DFT results

AlB$_5$N$_6$ (Cm), freestanding sheet, 2 layers
functional: HSE06@PBE
calculated smallest direct gap: 4.122 eV

SSeSn (Cm)
functional: PBEsol+D3(BJ)
formation energy: -0.5 eV per atom

AlCl3, Ge_Al center in a sheet, doped with 12.5% germanium
functional: BLYP
net spin moment of the cell: 1 μB
largest spin moment on one atom: 0.206 μB

IrRu (R$\bar{3}$m), neutral V$_\text{Ir}$ defect, 32-atom cell, Ru-rich
functional: PET-OMat-S (machine-learned potential)
formation energy: 2.6 eV

ordered Sc$_{0.8}$In$_{0.2}$N (C2/m)
functional: PBEsol
bulk modulus: 205 GPa

ordered GeS$_{0.5}$Se$_{0.5}$, neutral V$_\text{Ge}$ defect (next to 2 S and 1 Se) in a sheet, 32-atom cell
functional: PBE
height between the outermost atoms: 2.873 Å
mean outward shift of the defect site's first shell of neighbours: 0.317 Å
largest shift of a host atom: 0.352 Å

S$_4$Se$_2$Sn$_3$ (P$\bar{3}$m1), P$_\text{Se}$ defect, 1 in 8
functional: PBE+D3(BJ)
lattice constant a: 3.705 Å
lattice constant c: 17.85 Å
mean distance from the doped site to its 3 nearest neighbours: 2.633 Å
change in volume per atom: -0.481 %

CoGeNiSi (Pmc2$_1$), (0 1 0)-oriented surface, 11.6 Å film
functional: RPBE
remark: doubtful: it includes the strain energy of another functional's geometry
surface energy: 1.7 J/m²

CGe$_2$Si (Cm), (0 1 0)-oriented surface, 7.9 Å film
functional: PBEsol
mean distance to the nearest neighbour: 2.047 Å
distance between the film's outermost nuclei: 6.712 Å
shortest distance between two atoms: 1.809 Å

CaH12O6Br2 (P321)
functional: HSE06@PBE
calculated widest gap near the Fermi level: 5.471 eV
calculated gap between filled and empty levels: 5.471 eV

hexagonal PRuZr
functional: PBEsol
density of states within about 0.2 eV of the Fermi level: 0.605 states/eV per atom

ordered Cd$_{0.4}$Zn$_{0.6}$S$_{0.8}$Se$_{0.2}$ (R3m)
functional: Stillinger-Weber (force field)
lowest optical phonon at the zone centre (negative if imaginary): 50.00 cm⁻¹

Nb2AsP (Imm2), (010) surface, 8.5 Å film
functional: SCAN
work function: 4.7 eV

AsB$_6$N$_3$P$_2$ (P31m)
functional: PET-OMat-S (machine-learned potential)
formation energy: -0.1 eV per atom

BiO$_8$P$_2$Sb (Pm)
functional: LDA
remark: doubtful: it includes the strain energy of another functional's geometry
formation energy: -2.3 eV per atom

CCaFKO$_3$ (P$\bar{6}$m2), neutral V$_\text{K}$ defect, 28-atom cell
functional: vdW-DF-cx
remark: doubtful: the moment doesn't fit the electron count, so bands are partly filled on this k-mesh
calculated widest gap near the Fermi level: 5.152 eV
calculated gap between filled and empty levels: 0.000 eV

Co$_3$Ni$_2$Ru (Pmmm), (1 1 0)-oriented surface, 6.1 Å film
functional: PBEsol
surface energy: 2.4 J/m²

Au$_3$W$_5$ (Im$\bar{3}$m)
functional: EAM (force field)
remark: doubtful: the cell is unstable against strain in DFT
shear modulus (Hill average): 88.32 GPa
Young's modulus (Hill average): 240.6 GPa
elastic constant C11: 379.2 GPa
elastic constant C12: 247.0 GPa
elastic constant C44: 107.2 GPa

rock-salt LiCl (Fm-3m), (001) surface, 15.4 Å film
functional: PBE+D3
calculated band gap: 6.4 eV
observed: bulk LiCl (NaCl structure, Fm-3m): band gap 9.4 eV

CGe$_3$Si (R3m), Sb$_\text{Si}$ defect (site 1 of 2), 1 in 8
functional: vdW-DF-C09
remark: doubtful: it includes the strain energy of another functional's geometry
substitution energy: 1.4 eV

ordered AlP$_{0.5}$As$_{0.5}$ (Pmn2$_1$)
functional: PBEsol
remark: doubtful
mean electronic relative permittivity: 8.942

Ga2AsBi (R3m), Sb substituting for As, 1 in 13
functional: MACE-MPA-0 (machine-learned potential)
substitution energy: 0.1 eV

ordered AgIn$_{0.5}$Ga$_{0.5}$Se$_2$ (I$\bar{4}$), (1 0 0)-oriented surface, 15.0 Å film
functional: r2SCAN
ionization potential: 5.9 eV

Au (Fm$\bar{3}$m)
functional: rSCAN
density of states within about 0.4 eV of the Fermi level: 0.269 states/eV per atom